Computed values

ordered HgS<sub>0.5</sub>Se<sub>0.5</sub> (P3m1, trigonal), neutral Hg vacancy (VHg) (next to 3 S and 1 Se), 36-atom supercell, referenced to the pure elements by optB88-vdW (remark: doubtful: it includes the strain energy of another functional's geometry) => E<sub>f</sub> 1.59 eV
Ba<sub>2</sub>Ga<sub>4</sub>Ge<sub>3</sub>Zn (P-4m2, tetragonal), neutral Ge on the Ga site (GeGa) (site 3 of 3), 30-atom supercell, referenced to the pure elements by r2SCAN => E<sub>f</sub> 0.33 eV
GaB2As2Sb (Cm), neutral As vacancy, 30-atom cell, from the pure elements by r2SCAN (remark: doubtful: a label or description may not fit the structure that was computed) => E<sub>f</sub> 0.46 eV
Ag<sub>7</sub>Cu (I4/mmm, tetragonal), neutral Cu vacancy (VCu), 32-atom cell, Ag-rich growth conditions by SevenNet-0 (machine-learned potential) => E<sub>f</sub> 0.64 eV
AcZn2PN4 (I-42m), neutral He interstitial, 32-atom cell, from the pure elements by r2SCAN => E<sub>f</sub> 1.98 eV
GaI<sub>4</sub>Y (C2/m, monoclinic), neutral Y on the Ga site (YGa), 36-atom supercell, referenced to the pure elements by rVV10 => E<sub>f</sub> -0.91 eV
InNb<sub>2</sub>Ru<sub>3</sub> (P4/mmm, tetragonal), neutral Nb on the In site (NbIn), 24-atom supercell, referenced to the pure elements by HSE06 (remark: doubtful: it includes the strain energy of another functional's geometry) => E<sub>f</sub> 0.71 eV
AgSbSn (F-43m, cubic), neutral Sb vacancy (VSb), 24-atom supercell, referenced to the pure elements by TM (remark: doubtful: the cell isn't fully relaxed) => E<sub>f</sub> 1.10 eV
Al<sub>2</sub>Au<sub>4</sub>CaSc (R-3m, rhombohedral), neutral Ca vacancy (VCa), 32-atom supercell, referenced to the pure elements by LDA (remark: doubtful: it includes the strain energy of another functional's geometry) => E<sub>f</sub> 3.86 eV
BiN<sub>2</sub>Sc<sub>4</sub>Sn (P-6m2, hexagonal), neutral Bi on the Sn site (BiSn), 32-atom supercell, referenced to the pure elements by SevenNet-l3i5 (machine-learned potential) => E<sub>f</sub> 0.34 eV
ordered HfS<sub>0.25</sub>Se<sub>0.25</sub>Te<sub>1.5</sub> (Pm, monoclinic), neutral interstitial O atom (O<sub>i</sub>), 24-atom supercell, referenced to the pure elements by rVV10 => E<sub>f</sub> -4.17 eV
Be<sub>2</sub>Ru (P6<sub>3</sub>/mmc, hexagonal), neutral Be vacancy (VBe) (site 2 of 2), 36-atom cell, Be-rich growth conditions by PET-OMat-S (machine-learned potential) => E<sub>f</sub> 1.98 eV
GeS<sub>2</sub>Sc<sub>4</sub> (P2<sub>1</sub>/m, monoclinic), neutral Ge vacancy (VGe), 28-atom supercell, referenced to the pure elements by r²SCAN+rVV10+SOC (remark: doubtful: it includes the strain energy of another functional's geometry) => E<sub>f</sub> 3.09 eV
CHf<sub>2</sub>Zn (R-3m, rhombohedral), neutral C vacancy (VC), 28-atom supercell, referenced to the pure elements by PBEsol => E<sub>f</sub> 3.04 eV
CaO<sub>3</sub>Ti (R-3, rhombohedral), neutral O vacancy (VO), 40-atom supercell, referenced to the pure elements by LDA (remark: doubtful: it includes the strain energy of another functional's geometry) => E<sub>f</sub> 6.32 eV
CuNiRu<sub>2</sub> (P4/mmm, tetragonal), neutral Cu on the Ru site (CuRu), 36-atom supercell, referenced to the pure elements by PBEsol => E<sub>f</sub> -0.47 eV